Simulation summary

When Co2Pt in Immm, orthorhombic is calculated with r2SCAN meta-GGA, the resistivity–mean free path product along the worst axis is 7.79 ×10⁻¹⁶ Ω m² and the charge-current spin polarization Pj is 39 %.
When TaNb2C2 in Immm, orthorhombic is calculated with r2SCAN meta-GGA, the resistivity–mean free path product along the worst axis is 25.2 ×10⁻¹⁶ Ω m².